Calculated properties

Ga2STe2, two-dimensional crystal; MACE-MPA-0 (machine-learned potential) (remark: without LO-TO splitting); highest-frequency Γ mode without LO–TO splitting: 251 1/cm